Calculated properties

DD-r2SCAN predicts that a nearest-neighbor Ga_{Si}–Pt_{Si} pair in Si (silicon) (N↑ − N↓ equivalent to 1 μB at q = 0 and 0 μB at q = -1) (remark: the spin is unsure; from an extrapolated curve; such barriers missed their lab check, and real ones can be far lower) has a classical electron trapping barrier from configuration-coordinate potential energy curves, defect charge 0 before capture of 0.07 eV.
LAK on r2SCAN geometries predicts that the metal atom (of those within 4 Å) whose 1s level changes most at interstitial H (charge +1) in amorphous InGaZnO_x (In/Ga/Zn molar ratio 2/1/1) (remark: such values missed their lab check; a learned potential made the glass; some sites aren't minima in HSE06; some sites include a lasting rearrangement of the glass) has a mean absolute ⁶⁷Zn quadrupolar coupling constant C_Q over 6 sites where that atom is Zn of 32.4 MHz, a smallest absolute ⁶⁷Zn NQCC (C_Q) of 6 sites with Zn in that position of 9.2 MHz, a maximum magnitude of the ⁶⁷Zn quadrupolar coupling constant C_Q over 6 sites where that atom is Zn of 52.3 MHz and a SD (1σ) of abs(C_Q) for ⁶⁷Zn over 6 Zn sites of 19.0 MHz.
one-shot HSE06 on r2SCAN+rVV10 orbitals and geometries gives an m-Hf0.5Zr0.5O2 (-101) slab in vacuum (P21/c, 7 cation layers) (bare, with alternating planes of hafnium and zirconium) (remark: this method missed its lab check; the k-mesh can miss a band edge) an ionisation energy I from bulk Ev (mean of top and bottom faces) of 7.44 eV.
r2SCAN+rVV10 predicts that the clean Mo(100) surface after uptake of 7.6 S atoms/nm² (0.79 nm² surface cell) (remark: from a provisional projection; r2SCAN+rVV10's magnetism here may be an artefact) has a mean ICOHP of the intact Mo–Mo back bonds before modification, for surface Mo bonded to 1 S of the added atoms of -2.10 eV and a final-state average ICOHP of the unbroken back bonds to Mo of surface Mo atoms having 1 added S neighbours of -1.94 eV.
rev-vdW-DF2 gives the reaction RuO(tmm)* → Ru(tmm)* + O* on Ru(10-11) (tmm: trimethylenemethane) a Ru–O distance in the transition state, breaking bond of 2.28 Å, an absolute value of the transition-state imaginary frequency, frozen slab of 110 cm-1, a net Bader charge of the adsorbate at the transition state of -1.06 e and a ΔE_ZPE‡ for the forward reaction of -0.03 eV.
r2SCAN+rVV10 gives a 5-atom Ti cluster on bare TiN(111), ending in Ti (lowest-energy geometry found, no chemical reaction with the support) (remark: this method missed its lab check; the slab's magnetism may be an artefact; a cluster changed between flat and heaped in this method) an energy gain per atom on clustering of isolated adatoms (positive if clustering is favorable) of 0.21 eV, a binding energy of one atom to the rest of the adsorbed cluster, relative to an isolated adatom (positive if bound) of 0.36 eV, an E_f/atom, referenced to the bulk metal of 0.25 eV, a mean adsorption energy per atom relative to free atoms (positive = exothermic) of 4.62 eV and a dissociation energy into adsorbed 3-atom and 2-atom clusters of 0.87 eV.
DFT (r2SCAN) predicts that Ga migration by the interstitial mechanism in 4H-SiC [P63mc] (path: the lowest for long-range travel within one plane, charge +3) (remark: not checked against measurements) has a migration barrier of 1.66 eV.
RPBE//r2SCAN+rVV10 gives a full inhibitor layer of methanesulfonic acid (bound by MeSO3H → CH3SO3* + ½ H2) on clean (111) surface of copper (1.48 nm² periodic slab, molecular surface concentration 5.4 nm⁻²) (remark: r2SCAN+rVV10 missed its lab check on layers' densities and losses) a reaction energy per molecule, averaged over the layer of 0.51 eV and a reaction energy for refilling the vacancy left by the most weakly bound molecule of 1.33 eV.